We ran RPBE//rev-vdW-DF2 on SiH3Cl* dissociating to SiH2Cl* + H* on Ni/Si-terminated NiSi(111) at 1.9 Me-amd/nm² (1.54 nm² cell, Me-amd: N,N'-dimethylacetamidinate) (remark: an adsorbed state may be short-lived; the layer rearranges into a higher form than its reference, and a lower one may exist; the search may have missed a lower arrangement of the layer; the barrier may be too low, as DFT didn't follow the whole path; getting through the layer probably has a higher barrier) and found that its activation energy (Ea) relative to the adsorbed reactant state is 0.15 eV. We ran optB88-vdW//rev-vdW-DF2 on the reaction Si2H6* → 2 SiH3* on Mo(321) precovered with 3.6 N(CH3)2 per nm² (1.11 nm² cell) (remark: the same calculation in rev-vdW-DF2 missed its lab check on clean surfaces' barriers; an adsorbed state may be short-lived; only a state on top of the layer, and a chemisorbed one may have been missed; it may split as it lands; the layer rearranges into a higher form than its reference, and a lower one may exist; getting through the layer probably has a higher barrier; only an estimate, as no saddle converged) and found that its activation energy (Ea) relative to the adsorbed reactant state is 0.36 eV.